Within DFT-HSE06, triclinic BaBiLaO6Sr [P-1] is found to have a theoretical lowest direct bandgap of 3.86 eV.